First-principles data

Formula  System  Method  Remark  Result
V_P near the HfO₂/InP(001) interface with In termination  8.0 Å into the InP from interface 1, the upper cation-terminated (001) face of InP against HfO₂, site bonded to 4 In  HISS  one site in one model; a metastable level in HSE06; not converged with the cell's size; the same calculation in HSE06 missed its lab check  trap energy ET − EV for the +3/+2 transition, with respect to the InP valence band 0.62 eV; trap energy ET − EV for the +2/+1 transition, with respect to the InP valence band 0.27 eV; trap energy ET − EV for the +1/0 transition, with respect to the InP valence band 1.44 eV
an In vacancy near the interface of Al2O3 on In-terminated InP(001)  0.2 Å into the InP from interface 1, the upper cation-terminated (001) face of InP against Al2O3, at a site bonded to 3 O + 2 P  HISS  one site in one model; the defect moves or rebonds away from this site; includes a wider rearrangement of the stack; the same calculation in HSE06 missed its lab check  trap energy ET − EV for the +3/+1 transition, with respect to the InP valence band 1.07 eV